Simulation summary

We ran r2SCAN on Zn2TiO4 [Pbam] and found that its calculated density is 5.391 g/cm3, its average distance from each atom to its closest neighbor is 1.920 Å, its length of lattice vector a is 5.177 Å, its lattice parameter b is 9.326 Å, its unit-cell edge length c is 3.096 Å and its mean distance between the titanium site and the 6 closest atoms is 1.986 Å. In the lab, Zn2TiO4 (spinel, Fd-3m) shows a density of 5.33 g/cm³ (X-ray density).
When CdMgGe2As4 [I-4, no. 82] (-1% uniaxial strain parallel to [100]) is calculated with PBEsol, the frequency of the lowest Γ-point optical mode (negative values denote imaginary frequencies) is 49.24 1/cm.
We ran GW (G0W0 from r²SCAN) on Au2KPSe4 [I222, no. 23] (at 6 GPa) and found that its calculated band gap is 0.73 eV.
We ran HSE06 on Al2ScLa [P4/mmm, no. 123] (remark: without LO-TO splitting) and found that its highest phonon wavenumber at q = 0 (without LO–TO splitting) is 252 1/cm.
We ran r2SCAN on SnLiF3 [R3m, no. 160] and found that its heat of formation is -2.72 eV atom⁻¹.
When WVTiN3 [P-6, no. 174] is calculated with AM05 (remark: doubtful: it includes the strain energy of another functional's geometry), the heat of formation is -1.19 eV atom⁻¹.
We ran r2SCAN on GaAuYCd [F-43m, no. 216] (remark: doubtful) and found that its D(E) averaged from about 0.2 eV below to about 0.2 eV above EF is 0.331 states/eV per atom and its ⟨vF⟩ is 8.692 10⁵ m/s.
We ran r2SCAN on AuCuDy2 [Fm-3m, no. 225] and found that its magnetic moment is 2.42 μB per atom.
We ran PBEsol on GaAlNa2Se4 [I-4, no. 82] and found that its Γ-point frequency of the computational cell's topmost phonon branch is 366.5 1/cm, its enthalpy of mixing ΔH_mix from the I-42d end members NaAlSe2 and NaGaSe2 is 0.474 meV atom⁻¹ and its reciprocal of the direction-averaged inverse hole effective mass is 0.507 mₑ.
We ran N12-SX on ordered Cs0.4Li0.6I [C2/m, no. 12] (at 2 GPa) and found that its calculated band gap is 4.81 eV.
We ran PBEsol on In6Ti [Fm-3m, no. 225] and found that its atomic volume is 23.6 Å^3/atom.
When BaTe3 [P-421m, no. 113] is calculated with PBEsol (remark: without LO-TO splitting), the highest phonon wavenumber at q = 0 (without LO–TO splitting) is 145 1/cm.
We ran PBEsol on IrCs4O4 [C2/m, no. 12] (remark: without LO-TO splitting) and found that its highest phonon wavenumber at q = 0 (without LO–TO splitting) is 687 1/cm.
We ran rMS-RPBEl on GaNbF6 [P312, no. 149] and found that its reciprocal of the direction-averaged inverse hole effective mass is 1.558 mₑ.
We ran r2SCAN on In3AuCu2Pd3Hf3 [Imm2, no. 44] and found that its calculated band gap is 0.00 eV.
When Al6RhBa [P4/mmm, no. 123] is calculated with r2SCAN, the room-temperature resistivity is 17.1 μΩ-cm.